First-principles data

formula  space group  method  result
L12 TiAl3  Pm-3m  DFT (LDA)  electronic DOS in a window of about ±0.4 eV centered on the Fermi energy 0.553 states/eV per atom
BaTiWO6  P312, no. 149  DFT-r2SCAN  lowest optical phonon frequency at Γ (imaginary shown as negative) -103.8 cm⁻¹; orientationally averaged electronic relative permittivity ε_r,∞ 4.165; n_avg (long-wavelength limit, mean over directions) 2.041; birefringence Δn (n_e − n_o) -0.325